Task: estimate the r²SCAN result for the (H$_{i}$–V$_{S}$) defect complex in molybdenite (MoS$_2$) (P6$_3$/mmc) (2H polytype, at the measured lattice, charge -1, C3v symmetry, atom: the defect's H, with 3 Mo and 1 S as neighbours).
Answer: single-atom (Einstein) wavenumber (stiffest axis, with all other atoms held) 1115 cm-1, single-atom (Einstein) wavenumber (middle axis, with all other atoms held) 542 cm-1 and single-atom (Einstein) wavenumber (softest axis, with all other atoms held) 531 cm-1

Task: estimate the r²SCAN result for the (Sc$_{Si}$–O$_{C}$) defect complex in 4H-CSi (lowest-energy configuration for each charge state) (remark: not checked against measurements).
Answer: relaxation volume (charge -1, Fermi level at the valence band top) 11.1 Å³, relaxation volume (charge -1, Fermi level at the conduction band bottom) 10.8 Å³, slope of the formation energy with tensile biaxial strain in the (001) plane (charge -1, Fermi level at the valence band top) -178 meV/%, slope of the formation energy with tensile strain under uniaxial stress along [100] (charge -1, Fermi level at the valence band top, minimum over orientations) -93 meV/% and slope of the formation energy with tensile strain under uniaxial stress along [100] (charge -1, Fermi level at the valence band top, maximum over orientations) -28 meV/%

Task: estimate the ωB97M-V//ωB97X-D3(BJ) result for the gas-phase dissociation Ti(NMe2)3(O2CH) → Ti(NMe2)2(O2CH) + NMe2 (remark: not checked against measurements).
Answer: bond dissociation energy at 0 K 2.76 eV

Task: estimate the GGA-PBEsol result for rutile-type TiO$_2$ with 2 substitutional Ga on the Ti sublattice and 1 vacancy on the O sublattice per 8-formula-unit cell (lowest-energy configuration found, (101) film coherently strained to MoO$_2$, space group P1) (remark: not checked against measurements; for one orientation of the dopants; the film keeps a shear from its dopants' order).
Answer: strain imposed on the film's plane through the basal lattice constant (positive if tensile) 5.48 % and strain imposed on the film's plane through lattice constant c (positive if tensile) -6.56 %

Task: estimate the r²SCAN result for BeCu (Pm$\bar{3}$m) (tensile loading in the [111] direction, uniaxial stress state).
Answer: strain energy (at 1% tensile strain) 1.0 meV/atom, strain energy (at 2.5% tensile strain) 5.7 meV/atom, strain energy (at 5% tensile strain) 20.9 meV/atom, strain energy (at 7.5% tensile strain) 43.5 meV/atom and strain energy (at 10% tensile strain) 71.6 meV/atom

Q: What does HSE06 on r²SCAN geometries give for a Ga atom (bonded to 4 O; to 5 O without the defect; 2.28 Å from the defect) at an O vacancy (charge 0; the missing O was bonded to 2 Ga and 1 Zn; nearest metals Ga at 1.6 Å, Zn at 1.8 Å, Ga at 2.3 Å, Ga at 2.5 Å and Zn at 3.4 Å) in amorphous oxide of Ga and Zn in the atomic ratio 2:1 (remark: such values missed their lab check; a learned potential made the glass; the sign means little, as η is near 1)?
A: The quadrupole coupling C_Q of ⁷¹Ga is 22.0 MHz.

Q: What does r²SCAN give for cleavage on the (100) plane of HfO2 (Pca21) (polar orthorhombic structure, axes b < c < a, cut between atomic planes 0.17 Å apart, with O outermost on both sides) (remark: on a k-mesh that may miss the band edges)?
A: The calculated band gap (at a rigid opening of 1.05 Å) is 3.86 eV, the calculated band gap (at a rigid opening of 1.4 Å) is 3.71 eV, the calculated band gap (at a rigid opening of 1.9 Å) is 3.51 eV, the calculated band gap (at a rigid opening of 2.6 Å) is 3.41 eV and the calculated band gap (at a rigid opening of 3.6 Å) is 3.38 eV.

Task: estimate the ωB97M-V/C-PCM//B3LYP-D4 with no outer waters and a literature proton hydration energy result for the acid ionization [Mg(C$_2$O$_4$)(H$_2$O)$_4$](aq) ⇌ H⁺(aq) + [Mg(C$_2$O$_4$)(OH)(H$_2$O)$_3$]⁻(aq) (ligand, in any protonation state: oxalate) (remark: the same calculation in ωB97M-V/SMD missed its lab check).
Answer: pKa at 25 °C 13.9

Task: estimate the ωB97M-V/C-PCM//B3LYP-D4 result for water-induced Si–F scission in Si(OH)$_3$-F under aqueous conditions (associative route in pure H₂O, 2 explicit waters in addition to the reactants) (remark: this method missed its lab check).
Answer: Gibbs energy barrier at 25 °C (largest rise from the reactants or any minimum reached first) 87.1 kJ/mol and log10 of the Eyring rate per bond in s⁻¹ (25 °C, in pure water) -2.5

Q: What does HISS give for an interface-adjacent H interstitial in the HfO$_2$/GaAs(110) heterostructure (1.9 Å into the GaAs from interface 2, the lower (110) face of GaAs against HfO2, bonded to 1 As + 1 Ga at charge +1, bonded to 1 Ga at charge -1) (remark: one site in one model; includes a wider rearrangement of the stack; not converged with the cell's size; its depth differs with its charge; the same calculation in HSE06 missed its lab check)?
A: The transition level above valence band of GaAs (+1/-1) is 0.73 eV.

Q: What does r²SCAN give for substitutional Hf on the Si site near the interface of orthorhombic Hf$_{0.5}$Zr$_{0.5}$O$_2$(100) on amorphous SiO$_2$ (d = 2.1 Å from interface 2 into a-SiO$_2$, local coordination 4 × O) (remark: one site in one model; includes a wider rearrangement of the stack; involves a charge at which the stack's own anions bond to each other; not converged with the cell's size; its depth differs with its charge; the same calculation in HSE06 missed its lab check)?
A: The transition level above valence band of orthorhombic Hf0.5Zr0.5O2 (+2/0) is 0.96 eV.

Task: estimate the harmonic transition-state theory on rev-vdW-DF2 result for SiI$_2$* → SiI* + I* on Si-terminated TaSi$_2$(10$\bar{1}$2) with 15.7 Si/nm² preadsorbed (1.53 nm² surface supercell) (remark: this method missed its lab check on clean surfaces' barriers; the surface itself rearranges; the layer rearranges into a lower form than its reference; the barrier may be too high, as the path starts above the reactants' lowest state; counts from the reactant's rearranged layer; the top may be too high, as its layer is in a higher form than the reactant's; the layer is metastable).
Answer: log10 of the forward rate constant in s⁻¹ (200 °C) 8.7, log10 of the forward rate constant in s⁻¹ (300 °C) 9.4, log10 of the forward rate constant in s⁻¹ (400 °C) 9.9 and log10 of the backward rate constant in s⁻¹ (300 °C, per site at unit coverages) 7.1

Task: estimate the transition-state theory with Eckart tunneling on PBE0-D3(BJ)//ωB97X-D3(BJ) result for the gas-phase protolysis SiH2Cl2 + CH3CH2OH → SiH2ClOCH2CH3 + HCl (remark: the same calculation in ωB97M-V missed its lab check on rates; part of the path wasn't followed, so the barrier may be higher).
Answer: log10 of the rate constant in cm³ molecule⁻¹ s⁻¹ (100 °C, high-pressure limit) -18.9, log10 of the rate constant in cm³ molecule⁻¹ s⁻¹ (200 °C, high-pressure limit) -18.1, log10 of the rate constant in cm³ molecule⁻¹ s⁻¹ (300 °C, high-pressure limit) -17.5 and log10 of the rate constant in cm³ molecule⁻¹ s⁻¹ (400 °C, high-pressure limit) -17.1

Q: What does rev-vdW-DF2 give for the band of the bend of OH bonded to two Zr (mixed with the antisymmetric Zr-O stretch of OH bonded to two Zr; symmetric Zr-O stretch of OH bonded to two Zr; the 4th highest in wavenumber of 4 such; 5 modes per cell) on OH-terminated monoclinic ZrO$_2$(001) (7.5 bridging OH nm⁻²) (1.1 nm² supercell) (remark: such values missed their lab check in r2SCAN+rVV10; less sure, as it couples to atoms that were held)?
A: The harmonic wavenumber (intensity-weighted mean) is 488 cm-1.

Q: What does PBEsol on HSE06 geometries give for a Si dangling bond (backed by three N) with added Br (charge 0; 2.6 Å into the amorphous Si3N4 from the interface; nearest its centre are Br at 1.1 Å, Si at 1.1 Å and N at 2.3 Å) in a stack of SiO$_2$ film on Si$_3$N$_4$ (remark: atoms' shifts narrowly missed their lab check; one small model of the interface)?
A: The initial-state N 1s binding-energy shift caused by the defect (one atom 3.1 Å from the defect's centre) is -0.31 eV, the initial-state O 1s binding-energy shift caused by the defect (one atom 3.2 Å from the defect's centre) is -0.01 eV, the initial-state Si 2p binding-energy shift caused by the defect (one atom 3.4 Å from the defect's centre) is 0.05 eV, the initial-state Si 2p binding-energy shift caused by the defect (one atom 3.5 Å from the defect's centre) is 0.07 eV, the initial-state N 1s binding-energy shift caused by the defect (one atom 3.5 Å from the defect's centre) is 0.03 eV and the initial-state Si 2p binding-energy shift caused by the defect (one atom 3.8 Å from the defect's centre) is 0.07 eV.

Q: What does RPBE on rescaled r²SCAN geometries give for a free-standing 3.99 nm thick (110) film of Nb (Im$\bar{3}$m) (conduction along [1$\bar{1}$$\bar{1}$] at 300 K, 17 atomic planes thick) (remark: not checked against measurements; a lower magnetic state may have been missed)?
A: The ballistic conductance per width is 77.6 G₀/nm, the ballistic conductance per cross-sectional area is 1.50 ×10¹⁵ S/m², the ratio to the bulk's ballistic conductance per area is 0.815 and the ratio to the bulk's conductivity (at the same constant relaxation time) is 0.694.